compound & symmetry & case & theory & remark & result \\
\hline
Bi$_2$Ge$_3$O$_9$ & P6$_3$/m & In$_{\mathrm{Ge}}$ defect, substitution level 1/6 & DFT-HSE06 & doubtful: it includes the strain energy of another functional's geometry & substitution energy 3.72 eV \\
CuAlSSe & Ama2 & - & PET-MAD-S 1.6 (machine-learned potential) & - & θ$_D$^el 322.0 K \\
Ca2Nb2O7 & Fd-3m & Er substituting for Nb, 1 in 8 & DFT-PBEsol & - & a 10.44 Å; mean dopant–neighbour distance over the 6 closest atoms 2.135 Å; volume change per atom 1.077 % \\
stannite Cu$_2$FeSnS$_4$ & - & Cd$_{\mathrm{Cu}}$ defect, substitution level 1/8 & PET-OMat-S (machine-learned potential) & not the ground state & substitution energy -0.04 eV \\
SrCaSi(110) slab & F-43m & film 12.9 angstroms in thickness & DFT-HSE06 & - & average nearest-neighbor distance ⟨d$_{NN}$⟩ 3.125 Å; distance between the top and bottom atomic planes of the slab 10.71 Å; shortest interatomic distance 3.011 Å \\
Zr$_5$Pb$_3$ & P6$_3$/mcm & Hf$_{\mathrm{Zr}}$ defect (8-fold site), 10% Hf substitution & LAK & - & DOS within ~0.4 eV of E$_F$ 0.628 states/eV per atom \\
LuH$_2$O$_2$Cl & Pnma & N$_{\mathrm{O}}$ defect (site 2 of 2), 6.25% N substitution & BLYP+D3 & - & net spin magnetisation per cell 1 μB; highest spin moment of any atom 0.663 μB \\
Mg$_2$Hg$_4$SeS$_5$ & P1 & - & PET-MAD-S 1.6 (machine-learned potential) & - & Hill-averaged shear modulus G$_H$ 14.63 GPa; Young's modulus (Voigt–Reuss–Hill average) 40.22 GPa; highest zone-center phonon frequency of the computed cell 345.8 cm^-1; ΔH$_{mix}$ relative to MgHg$_2$S$_3$ (Cm) and MgHg$_2$Se$_3$ (Cm) 5.437 meV/atom; Poisson's ratio from the Hill-averaged bulk and shear moduli 0.375; polycrystalline longitudinal elastic wave velocity v$_l$ 3.516 km/s \\